Simulation summary

According to r²SCAN+rVV10, a rearranged form of amorphous Al2O3 with OH, after adsorbing 0.9 HF per nm² (1.11 nm² cell) (remark: a rebuilt layer, which a real surface needn't reach; one patch of a glass that a learned potential made) has a valence band maximum of the slab's upper half relative to vacuum of -5.93 eV and a conduction band edge of the slab's upper half on the absolute (vacuum) scale of -1.68 eV.

According to r²SCAN+rVV10//rev-vdW-DF2, CHC adsorbed on Rh(111) already carrying 6.0 CH₃C adsorbates per square nanometre (slab area 1.01 × 10⁻¹⁴ cm² per cell) (remark: the same calculation in rev-vdW-DF2 missed its lab check on clean surfaces; the slab's lower magnetic state isn't used) has a ΔE_form (ref. CH₄(g) and H₂(g)) of 3.05 eV and a ΔE_ads relative to the clean surface (positive = weaker adsorption) of 0.48 eV.

At the PBE0-D3(BJ) level, gaseous TiCl3(NHtBu) shows a permanent dipole moment of 4.00 D, an E(HOMO) of -7.84 eV, a computed ΔE_HOMO-LUMO of 4.94 eV, a zero point energy of 373.1 kJ/mol, a standard molar entropy S°_m(298 K) of 481 J/(mol K) and a harmonic frequency of the strongest IR band of 1238 1/cm.

At the CCSD(T)//PBE0-D3(BJ) level, the gas-phase reaction RhF3 → RhF2 + F (remark: not checked against measurements; the program warned about an electronic state) shows a ΔHr(T = 298 K) of 207.6 kJ/mol.

According to r²SCAN-D4/SMD//B3LYP-D4 with no outer waters, the substitution of CH₃O₃S⁻ for H₂O in aqueous [Fe(H₂O)₆]³⁺ to form [Fe(CH₃O₃S)(H₂O)₅]²⁺ (ligand, in any protonation state: methanesulfonate) (remark: the same calculation in ωB97M-V/SMD missed its lab check; the method's mean absolute error on like measurements is 8.8 log units) has a log10 of the stability constant at 25 °C of 7.7.

According to r2SCAN, an O atom (bonded to 2 Ga and 1 Zn; 3.79 Å from the defect) at interstitial H (charge +1; as a hydroxyl; nearest metals Zn at 2.3 Å, Ga at 2.4 Å, Zn at 2.6 Å, Zn at 2.8 Å and Ga at 3.1 Å) in amorphous Ga-Zn-O with Ga:Zn = 2:1 (remark: such values missed their lab check; a learned potential made the glass) has a C_Q (e²qQ/h) of ¹⁷O of 4.03 MHz and a η (EFG) of 0.66.

According to RPBE, L10 PtZn (P4/mmm) (remark: not checked against measurements) has a dimensionless electron–phonon coupling λel-ph of 0.162, a transport electron-phonon coupling constant λtr along a of 0.157, a transport EPC constant λtr (c axis) of 0.174 and a logarithmic mean phonon energy, ω_log of 11.2 meV.

At the one-shot HSE06 on r²SCAN+rVV10 orbitals and geometries level, a free-standing (111) film of 5 cation layers cut from polar orthorhombic (Pca21) ZrO2 (polar axis c, with 3 H2O taken up on each face and 1 × (H⁺ taken off on the positive face and H⁺ added on the negative face) per 46 Å² cell) (remark: not checked against measurements; sensitive to the arrangement of H; the k-mesh can miss a band edge) shows an electron affinity from the bulk CBM at the positive polar surface of 0.96 eV and an EA (bulk band edge, negative polar face) of 1.38 eV.

According to ωB97M-V//ωB97X-D3(BJ), the gas-phase ion-pair formation e⁻ + 2-C5F8 → CF3CCCF2⁻ + CF3⁺ + e⁻ (parent molecule: octafluoro-2-pentyne) (remark: not checked against measurements) has a thermochemical threshold at 0 K of 10.28 eV.

At the B2GP-PLYP-D3(BJ)//ωB97X-D3(BJ) level, the gas-phase dissociative ionization e⁻ + VOF3 → VF3 + O⁺ + 2 e⁻ (remark: not checked against measurements) shows a thermochemical threshold at 0 K of 19.89 eV.

At the r²SCAN molecular dynamics level, one impact of a neutral 25 eV Ar atom on (100) surface of silicon, initially bare with p(2×2) buckled dimers, after addition of 13.5 fluorine atoms per square nanometer (incident along the normal, aimed at a point 0.1 Å from the middle of the widest gap between the top atoms, on a line that passes 1.44 Å from F 0.5 Å below the top and 0.89 Å from Si 3.5 Å below the top, slab at 0 K, depths below the host's highest atom, negative above it) (remark: one trajectory, not a mean) shows a projectile dNN (t = 1.2 fs) of 3.25 Å, a projectile dNN (t = 7.1 fs) of 2.89 Å, a projectile dNN (t = 13 fs) of 2.65 Å, a projectile dNN (t = 19 fs) of 2.15 Å, a projectile dNN (t = 25.2 fs) of 1.85 Å and a projectile dNN (t = 31.9 fs) of 1.96 Å.

According to LDA, ZrO₂:Ce (Pca2₁, Ce on 12.5% of cation sites) (stress-free cell, one SQS of composition Zr₂₈Ce₄O₆₄, uniform +P to -P reversal, polar ↔ spacer layers) (remark: the same calculation in r2SCAN+rVV10 missed its lab check; real films switch at far lower fields) has an Ec,int from the path's maximum slope, forward direction of 7.7 MV/cm and an Ec (intrinsic, max. path slope, backward) of 7.4 MV/cm.

According to r2SCAN, tetragonal (P42/nmc) HfO2 with Ce on 6.25% of the cation sites (clamped to the polar phase's (111) plane at -2% biaxial strain, in its own lowest orientation, one quasi-random Hf30Ce2O64 cell) (remark: not checked against measurements; the tetragonal cell is distorted, and is tetragonal only on average) has a short lattice constant of the pseudocubic cell of 5.137 Å, a middle pseudocubic lattice parameter of 5.145 Å and a longest pseudocubic lattice constant of 5.306 Å.

According to optB88-vdW//rev-vdW-DF2, H loss from cyclo[CCHCHCHCHCH]* to the surface, giving cyclo[CCCHCHCHCH]* + H*, on Ru(0001) (remark: not checked against measurements) has a reaction energy at infinite separation of the adsorbed species of 0.29 eV.

At the rev-vdW-DF2 level, BBB on the mixed aluminum/scandium-terminated Al₃Sc (111) surface shows a shortest B-Al distance (adsorbate B, surface Al) of 2.05 Å, a shortest B-Sc distance (adsorbate B, surface Sc) of 2.32 Å and a length of the longest B-B bond within the adsorbed species of 1.63 Å.

At the CCSD(T)//PBE0-D3(BJ) level, the gas-phase reaction AsMeCl2 → AsCl2 + Me shows a reaction enthalpy for bond cleavage at 298 K of 262.8 kJ/mol.

According to LAK + Boltzmann transport with a constant mean free path, Ge₂MgY₂ (#127) (after r2SCAN structural relaxation) (remark: the same calculation in r2SCAN missed its lab check) has an apparent carrier conc. n_Hall at 295 K (from magnitude of avg. RH) of 1.54 ×10²² cm⁻³ and a Hall mobility per nm of mean free path at 295 K of 1.16 cm²/Vs.

At the PBEsol level, MoSn2 (P6222) (r2SCAN structure) shows a Fermi velocity averaged over the Fermi surface of 3.15 ×10⁵ m/s.

According to HSE06, Ru_Al in wurtzite AlN (#186) (lowest-energy configuration for each charge state) (remark: the spin is unsure; not checked against measurements) has a Fermi level above EV at which the stable charge state changes between 0 and -1, for a hydrostatic volume change of -1.5% of 3.521 eV, a Fermi level above EV at which the stable charge state changes between 0 and -1, for a hydrostatic volume change of +1.5% of 3.439 eV, a defect level E(0/-1) − Ev, (001) biaxial strain of -2% of 3.770 eV, a defect level E(0/-1) − Ev, (001) biaxial strain of +2% of 3.139 eV, an ε(0/-1) − E_VBM for the lowest-energy orientation under [100] uniaxial stress at -1% strain of 3.577 eV and an ε(0/-1) − E_VBM for the lowest-energy orientation under [100] uniaxial stress at +1% strain of 3.454 eV.

According to CCSD(T)//PBE0-D3(BJ), the gas-phase reaction CdCl → Cd + Cl has a reaction enthalpy for bond cleavage at 298 K of 172.2 kJ/mol.

At the r²SCAN+rVV10 level, monoclinic (P21/c) Hf0.5Zr0.5O2 with S on 6.25% of the anion sites (fully relaxed, single Hf₁₆Zr₁₆O₆₀S₄ SQS) shows a volumetric mass density of 7.954 g/cm³ and an effective IR-active phonon frequency of 324 1/cm.

According to r²SCAN+rVV10, perovskite-type SrTiO₃ in which germanium replaces 1 of the titanium atoms in 8 formula units (R-3, cell relaxed at zero pressure, pseudocubic frame with a ≤ b ≤ c) (remark: not checked against measurements; its symmetry isn't settled) has a lattice constant a of 3.884 Å, a lattice parameter b of 3.884 Å, a lattice parameter c of 3.884 Å, a V/Z of 58.58 Å^3 and a mean bridging-anion bond angle between neighbouring octahedra of 175.1 °.

According to r²SCAN+rVV10, anatase TiO2 with 1 Sc for Ti and 1 P for Ti in 8 formula units (lowest arrangement found, stress-free, space group Cm, the ideal anatase cell's axes a ≤ b) (remark: not checked against measurements) has a lattice constant a of 3.618 Å, a lattice parameter b of 3.761 Å, a lattice parameter c of 9.940 Å, a V/Z of 33.81 Å^3 and a maximum deviation from 90° of the angles between lattice vectors of 0.2 °.

According to r²SCAN+rVV10//rev-vdW-DF2, the reaction Ti(N(CH3)2)4* → Ti(CH3NCH2)(N(CH3)2)3* + H* on Si-terminated C49-TiSi2(021) (axes a < c < b) (remark: the same calculation in rev-vdW-DF2 missed its lab check) has a reaction barrier measured from the adsorbed reactant of 1.10 eV and a transition-state energy referenced to the vapor-phase reactant of -0.96 eV.

At the transition-state theory on r²SCAN+rVV10 level, the reaction O-H* + Ru(EtCp)2 → O-Ru(EtCp)* + EtCpH (Ru(EtCp)2 = bis(ethylcyclopentadienyl)ruthenium) at a full inhibitor layer of butanethiol (bound by BuSH + OH* → C4H9S* + H2O; 5.2 per nm²) on amorphous InGaZnO4 with 6.9 OH per nm² (1.16 nm² cell, gas at 10 Pa) (remark: not checked against measurements; from a constrained structure, not a true saddle; one patch of a glass that a learned potential made; the slab has a lower form; with estimated vibrations) shows a lg(A/s⁻¹) for the forward reaction of the adsorbed reactant, T = 250 °C of 12.7 and a log10 k_fwd (k_fwd in s⁻¹, adsorbed reactant) at 250 °C of -46.3.

At the transition-state theory on optB88-vdW//r²SCAN+rVV10 level, the reaction PH2(tBu) → C4H10P* + H* (by P-H scission, with the H going to the surface's N or O, opening one of the surface's Si-N bonds; PH2(tBu) = (tert-butyl)phosphine) on a-Si₂N₂O with mixed termination (1.7 NH₂ + 3.4 OH + 3.4 NH per nm²) (10 Pa gas pressure, 1.18 nm² cell) (remark: r2SCAN+rVV10 missed its lab check on sticking probabilities; its edge-sharing tetrahedra may be unusually reactive; one patch of a glass that a learned potential made; the slab has a lower form) shows an Arrhenius activation energy at 250 °C, relative to the adsorbed state of 1.84 eV, a log10 k_fwd (k_fwd in s⁻¹, adsorbed reactant) at 250 °C of -6.2, a log10(k_−1/s⁻¹) for the reverse step at 250 °C of -2.8 and a log10 of the site-normalized forward reaction rate in s⁻¹ at 250 °C, treating the reaction as irreversible of -12.8.

At the PBEsol level, Cd-doped Σ9 (221)[1-10] symmetric tilt grain boundary of fcc Al (1 solute atom per 0.96 nm²) (remark: only its sign in r2SCAN was checked against measurements) shows a change in ideal work of separation per segregant atom, Rice-Wang thermodynamic model, segregant at its most favourable site on either fracture surface (negative if embrittling) of -0.48 eV.

According to HSE06, Va_Zr in O₄SiZr (#141) (charge +1, spin 1/2, about C1 symmetry, nucleus: Zr with 8 O at 2.09 to 2.30 Å, 4.21 Å from the atom with the most spin) (remark: the state is in doubt; the isotropic part is numerically unsure by about 3 MHz; the isotropic part lacks core polarization) has a ⁹¹Zr principal hyperfine coupling constant of smallest magnitude of 0.56 MHz, a zirconium-91 principal hyperfine coupling (intermediate in magnitude) of 0.86 MHz and a largest-magnitude principal value of the ⁹¹Zr hyperfine tensor of 1.10 MHz.

At the rev-vdW-DF2//r²SCAN+rVV10 level, the reaction [C2H3O2]* + Mo(cht)(CO)3 → [C2H3O2]Mo(cht)(CO)2* + CO (Mo(cht)(CO)3 = tricarbonyl(cycloheptatriene)molybdenum) at a full inhibitor layer of acetic acid (bound by AcOH → C2H3O2* + ½ H2; 5.6 per nm²), less one molecule per cell, on clean (100) surface of TiN (1.78 nm² of surface per supercell) (remark: not checked against measurements) shows a reaction energy to the adsorbed products, relative to the separated reactants of 1.34 eV and an E(separated products) − E(separated reactants) of 1.42 eV.

At the CCSD(T)//ωB97X-D3(BJ) level, the gas-phase ion-pair formation e⁻ + MoHCl4 → MoHCl3⁺ + Cl⁻ + e⁻ (remark: not checked against measurements) shows a thermochemical threshold at 0 K of 7.63 eV.

At the ωB97M-V//ωB97X-D3(BJ) level, the reactant complex of the gas-phase reaction Si(CH3)3(NHSi(CH3)3) + Si(OH)(OSiH3)3 → Si(CH3)3(OSi(OSiH3)3) + Si(CH3)3(NH2) (singlet; second reactant: a molecular model of a lone silanol; surface modeled: silica) (remark: not checked against measurements) shows an enthalpy at 298 K with respect to the infinitely separated reactants of -42.9 kJ/mol.

At the scalar-relativistic r²SCAN level, a single gas-phase pair of neutral Ga and Bi atoms (energetically lowest electronic state obtained) shows an energy separation of the two lowest-lying electronic configurations found at an internuclear distance of 1.8 Å of 0.95 eV, an energy separation of the two lowest-lying electronic configurations found at an internuclear distance of 2 Å of 0.19 eV, an energy separation of the two lowest-lying electronic configurations found at an internuclear distance of 2.2 Å of 0.39 eV and an energy separation of the two lowest-lying electronic configurations found at an internuclear distance of 2.4 Å of 0.43 eV.